Calculated properties

We ran PBEsol on MgScCo2Ni2 (Imm2, #44) and found that its bulk modulus is 150 GPa. We ran PBEsol on ordered Hf0.25Zr0.25Ti0.5N (I4/mmm, #139) and found that its bulk modulus is 281 GPa. We ran PBEsol on W2IrPt (Pmmm) and found that its bulk modulus is 342 GPa. We ran PBEsol on LaLu3S4F4 (Imm2, #44) and found that its bulk modulus is 107 GPa. We ran PBEsol on Si2GeP4 (Imma) and found that its bulk modulus is 102 GPa. When ZrCuGeSi (P4/nmm, #129) is calculated with SevenNet-l3i5 (machine-learned potential), the bulk modulus is 122 GPa. We ran PBEsol on Mg6In2N (Fm-3m, #225) and found that its bulk modulus is 53 GPa. When ordered CaS0.8Se0.2 (C2/m, #12) is calculated with PBEsol, the bulk modulus is 59 GPa. We ran HSE06 on CaInN (P4/nmm, #129) and found that its bulk modulus is 76 GPa. We ran PBEsol on YPt3P (I4mm, #107) and found that its bulk modulus is 191 GPa. When LiYPdSi (F-43m) is calculated with PBEsol, the bulk modulus is 104 GPa. When Y2PdGa (Amm2, #38) is calculated with MACE-MPA-0 (machine-learned potential), the bulk modulus is 66 GPa. When Zr2TiNi (P4/mmm) is calculated with PBEsol, the bulk modulus is 125 GPa. When hR24-WB3 (R-3m) is calculated with PET-OMat-S (machine-learned potential), the bulk modulus is 298 GPa. When ScGaCO (R-3m, #166) is calculated with PBEsol, the bulk modulus is 176 GPa. When ordered Sc0.5In0.5N (I4_1/amd, #141) is calculated with PET-MAD-S 1.6 (machine-learned potential), the bulk modulus is 194 GPa. When Ca3SbIBr2 (P4/mmm, #123) is calculated with PBEsol, the bulk modulus is 32 GPa. When CaPd3B (P4mm) is calculated with PBEsol, the bulk modulus is 141 GPa. When Au2In (I4/mcm, #140) is calculated with PBEsol, the bulk modulus is 106 GPa. We ran PBEsol on ordered In0.5Al0.5Te (R-3m, #166) and found that its bulk modulus is 39 GPa. When Al5P4As (I-4) is calculated with PBEsol, the bulk modulus is 84 GPa. When Zr6Ge2Al (P-62m, #189) is calculated with PBEsol, the bulk modulus is 119 GPa. We ran HISS on La2PdCuGe2 (P-6m2) and found that its bulk modulus is 87 GPa. We ran PET-OMat-S (machine-learned potential) on Ti2PtSi2 (Immm, #71) and found that its bulk modulus is 163 GPa.